Simulation summary

We ran HSE06 hybrid DFT on the trigonal Cr2S3(2-1-14) surface (outermost layer 3 S, subsurface 4 Cr, from the bulk band edges) and found that its IP is 6.18 eV.

When the (10-11) face of tantalum aluminum carbide (Ta4AlC3) (space group P63/mmc, hexagonal) (outermost layer TaAl (out of TaAlC), subsurface Ta, C, TaC (out of Ta2C) and C) is calculated with r2SCAN meta-GGA, the work function φ is 4.08 eV.

We ran r2SCAN meta-GGA on the (001) surface of NpSi (space group Cmcm) (ending in Si over 2 Np) and found that its surface energy per unit area is 1.36 J/m2.

When a vacant zinc site in zinc-blende ZnS is calculated with HSE06 hybrid DFT (remark: the host may rearrange around v_Zn(+1)), the transition level ε(0/+) measured from the VBM is 0.16 eV and the transition level ε(0/+) measured down from the CBM is 3.22 eV.

When the half-Heusler TiRhSb(1 1 1) surface (outermost layer Sb, subsurface Rh) is calculated with r2SCAN meta-GGA, the work function φ is 4.66 eV.

We ran r2SCAN+rVV10 with HSE06 band edges on a vacant cadmium site in MgCd2Se2S (space group Cmc21, orthorhombic) and found that its unpaired-electron count n_unp at a net charge of +2 is 0.00, its unpaired-electron count n_unp at a net charge of -1 is 1 and its unpaired-electron count n_unp at a net charge of -2 is 0.00.

We ran r2SCAN+rVV10 on a random alloy of Ge0.857Pb0.143Te (space group R3m) and found that its mixing energy is 17.4 meV per atom, its regular-solution interaction parameter is 0.284 eV per shared site, its mass per unit volume is 6.40 g cm⁻³ and its deviation from Vegard's law, (V − V_Vegard)/V_Vegard is 1.3 %.

We ran r2SCAN meta-GGA on the (1 0 1) face of copper cadmium fluoride (CuCdF4) (space group I4/mcm, tetragonal) (outermost layer F, subsurface Cd, from the bulk band edges) and found that its EA is 4.76 eV.

When a vacant potassium site in potassium cadmium antimonide (KCdSb) (space group P4/nmm, tetragonal) (in the growth that favours it most) is calculated with r2SCAN+rVV10 with HSE06 band edges, the defect formation energy at mid-gap is 0.46 eV.

When the (1 0 0) face of yttrium iridium oxide (YIrO4) (space group P21/c, monoclinic) (outermost layer O, subsurface Y, O and IrO) is calculated with r2SCAN meta-GGA, the mean in-plane tensile surface stress is -0.3 N/m.

We ran r2SCAN with HSE06 band edges on a chlorine substitutional on oxygen in tetragonal Zn2TiO4 (site 8d at 0.02 0.26 0.25) (remark: further charges may be stable) and found that its zero-phonon line for hole capture in charge state 0 is 3.53 eV, its lattice reorganization energy λ (h⁺ capture, initial q = 0) is 0.83 eV, its average vibrational quantum for hole capture by a center of charge 0 is 66 meV, its lower-bound estimate of the Huang–Rhys parameter S for hole trapping in charge state 0 is 12.7, its classical NMP hole-capture barrier (initial charge state 0) is 2.18 eV and its peak emission energy E_em for hole capture at charge 0 (if radiative) is 2.70 eV.

We ran r2SCAN+rVV10 on the K2MnP2S6(0 1 0) surface (space group P21/c, monoclinic) (outermost layer K, subsurface S) and found that its magnetization integrated within the sphere around each topmost Mn atom is 4.37 Bohr magnetons.